Calculated properties

Within PBEsol on HSE06 geometries, the (Sn_C–O_C) defect complex in cubic carbon (C) (space group Fd-3m) (charge -1, spin 1/2, about C1 symmetry, nucleus: C with 3 C at 1.48 to 1.50 Å and 1 Sn at 2.52 Å, with the most spin) is found to have a carbon-13 contact hyperfine coupling of 105 MHz, a dipolar ¹³C hyperfine coupling constant T (A∥ = a_iso + 2T) of 62.4 MHz and an atomic spin population (Voronoi partitioning) of 0.520 electrons.
The (Si_C–As_Si) defect complex in 4H-carborundum (space group P6_3mc) (4H polytype, charge 0, spin 1/2, on the hexagonal site of C and the quasi-cubic site of Si, about Cs symmetry, nucleus: C with 4 Si at 1.88 to 1.89 Å, 5.25 Å from the atom with the most spin) was studied in HSE06 (remark: this charge is never the stable one), where its carbon-13 contact hyperfine coupling equals 10.7 MHz, its dipolar ¹³C hyperfine coupling constant T (A∥ = a_iso + 2T) equals 0.18 MHz, its atomic spin population (Voronoi partitioning) equals 0.002 electrons and its l = 0 projected spin population in the atom's PAW sphere equals 0.001 electrons.